Simulation summary

According to DFT (r2SCAN), the hexagonal PuRu3B2 (0001) surface (No. 191) (terminated by PuB2 over 3 Ru) has a vacuum work function of 2.65 eV.
According to r2SCAN+rVV10, the triclinic La6OsI10 (001) surface (No. 2) (terminated by I over I and I) has a calculated energy gap at the surface of 0.32 eV.
According to DD-RSH-CAM, the point defect N_In in tetragonal ordered In0.5Al0.5N (No. 122) has a (+2/+1) CTL above the VBM of 0.61 eV, a (+2/+1) CTL below the CBM of 2.29 eV, a (+1/0) CTL above the VBM of 1.75 eV, a (+1/0) CTL below the CBM of 1.16 eV, a (0/-1) CTL above the VBM of 2.49 eV and a (0/-1) CTL below the CBM of 0.42 eV.
At the r2SCAN with HSE06 band edges level, the point defect Cl_O in calcite-type ScBO3 (remark: further charges may be stable) shows a zero-phonon line for hole capture in charge state 0 of 5.42 eV, a relaxation energy E_rel (hole capture, initial charge 0) of 0.94 eV, a mean phonon energy of the q → q + 1 hole-capture transition with q = 0 of 85 meV, a lower limit on the Huang–Rhys factor for hole capture by a center of charge 0 of 11.1, a classical barrier for nonradiative hole capture in charge state 0 of 5.35 eV and an Eem (radiative h⁺ capture, initial charge 0) of 4.48 eV.